| Crystal | Case | Theory | Remark | E_B(Cu 2p3/2) (E_F = 0, calibrated to one experimental line) [eV] | Cu 2p3/2 BE shift from the substrate signal [eV] |
|---|---|---|---|---|---|
| bare Cu(111) slab | surface Cu atom (bonded to 9 Cu, and to O of the adsorbate; level with the adsorbate-free surface's top heavy atom; one of 2 alike) beside intact adsorbed W(CO)6, coverage 1.14 per nm² | RPBE ΔSCF on r²SCAN+rVV10 geometries | its lab check passed, but had no case like this; at best metastable, as a reacted form is lower | 932.62 | -0.19 |